Calculated properties

## KNaCe$_2$Br$_8$ (P2/m, No. 10)
r2SCAN+U results
occupied Br 4p band centre relative to the VBM: -2.09 eV

## TaMo10 (C2/m)
r2SCAN results
minimum Mo–Mo interatomic distance: 2.71 Å
shortest Ta–Mo distance: 2.75 Å

## NiMoO4·H2O (C2/c)
r2SCAN+U results
average spin moment per Ni atom including induced moments: 2 μ_B

## GaBi$_3$ (Pm-3m, No. 221)
r2SCAN+rVV10 results
V/N: 28.6 Å3/atom

## Pd$_2$Pt$_2$Au$_3$ (C2/m, No. 12)
r2SCAN results
imaginary part of the interband dielectric function at 3 eV: 10
imaginary part of the interband dielectric function at 5 eV: 5.0

## Ag$_3$CuSe$_2$ (I4$_1$32, No. 214)
r2SCAN results
stiffness coefficient c$_{11}$: 67.4 GPa
stiffness coefficient c$_{12}$: 40.2 GPa
stiffness coefficient c$_{44}$: 12.9 GPa

## BaCa(HPO$_4$)$_2$ (P2$_1$/c, No. 14)
r2SCAN results
stiffness coefficient c$_{11}$: 113 GPa
stiffness coefficient c$_{12}$: 45.6 GPa
stiffness coefficient c$_{13}$: 31.8 GPa
stiffness coefficient c$_{22}$: 135 GPa
stiffness coefficient c$_{23}$: 55.8 GPa
stiffness coefficient c$_{33}$: 86.4 GPa

## Pu2SeCl2 (R-3m)
r2SCAN+rVV10 results
net magnetic moment μ: 0.00 μB/atom

## Na2SmTbSe4 (P2/m)
r2SCAN+rVV10 shifted to the HSE06 gap results
remark: 4f levels left out
calculated absorption onset relative to the band gap: 0.85 eV
E$_{onset}$ (direct absorption, α = 10/μm): 3.47 eV
direct contribution to the absorption coefficient at 589 nm: 0.00 per μm
ideal PCE at 0.5 μm absorber thickness (direct transitions only): 1.7 %

## Ba$_3$AgNbS$_6$ (R-3c, No. 167)
r2SCAN+rVV10 results
B/G: 2.63
longitudinal speed of sound: 4.13 km s⁻¹
v$_t$: 2.08 km s⁻¹
Debye-averaged speed of sound: 2.33 km s⁻¹
θ$_{Debye}$: 235 K
minimum lattice thermal conductivity: 0.53 W m⁻¹ K⁻¹

## NaEuTl2 (Fm-3m)
r2SCAN results
Eu-5d N(E$_F$) per eV per Eu atom: 0.44
Eu-4f N(E$_F$) per eV per Eu atom: 0.53
Tl-6s N(E$_F$) per eV per Tl atom: 0.044
Tl-6p N(E$_F$) per eV per Tl atom: 0.53

## LaRu$_3$Si$_2$ (P6/mmm, No. 191)
r2SCAN results
imaginary part of the interband dielectric function at 3 eV: 15
imaginary part of the interband dielectric function at 5 eV: 7.9

## PuZrAs$_2$ (R-3m, No. 166)
r2SCAN results
mean Bader atomic volume of plutonium: 21.2 Å^3
mean Bader atomic volume of zirconium: 14.8 Å^3
mean Bader atomic volume of arsenic: 27.3 Å^3

## Mg$_2$CoTa$_2$O$_8$ (C2/c, No. 15)
r2SCAN+U shifted to the HSE06 gap results
b-axis refractive index at 589 nm: 2.01
index of refraction at 589 nm along a principal axis tilted 38° from a: 2.02
principal index of refraction at λ = 589 nm with vibration direction 38° from c: 2.06

## BaSrMnSe3 (Pnma)
r2SCAN+rVV10 results
V/N: 28.4 Å3/atom

## LaCu$_2$Au (Cmcm, No. 63)
r2SCAN results
resistivity–mean free path product along the worst axis: 22.1 ×10⁻¹⁶ Ω m²

## Y$_5$Pd$_4$Ga (P4/mmm, No. 123)
r2SCAN results
average QTAIM charge of Y: 1.62 e
average QTAIM charge of Pd: -1.66 e
average QTAIM charge of Ga: -1.48 e

## NiRhPtSn (F-43m, No. 216)
r2SCAN results
Ni atomic magnetic moment μ(Ni): 0.59 μ_B
Rh atomic magnetic moment μ(Rh): -0.13 μ_B
Pt atomic magnetic moment μ(Pt): -0.04 μ_B

## RhCu$_2$Sn$_4$ (R-3m, No. 166)
r2SCAN results
average QTAIM charge of Rh: -0.83 e
average QTAIM charge of Cu: -0.25 e
average QTAIM charge of Sn: 0.33 e

## MoOF$_2$ (Immm, No. 71)
r2SCAN+U+rVV10 results
mean Bader atomic volume of molybdenum: 11.3 Å^3
mean Bader atomic volume of oxygen: 13.9 Å^3
mean Bader atomic volume of fluorine: 13.3 Å^3

## MgIrPdSn (F-43m, No. 216)
r2SCAN results
electron occupation of the 5p subshell per tin atom: 3.0
mean energy of the filled tin 5p states measured from the Fermi level: -4.49 eV

## CaGe (Cmcm, No. 63)
r2SCAN results
enthalpy of formation: -0.76 eV/atom

## Pd(NO$_3$)$_2$ (P2$_1$/c, No. 14)
r2SCAN+rVV10 results
electron effective mass: 12.00 m₀

## Ir$_2$PtZn$_4$ (Cmmm, No. 65)
r2SCAN results
CIELAB lightness L*: 77
redness (a*): 1
color parameter b*: 6
CIELAB chroma: 6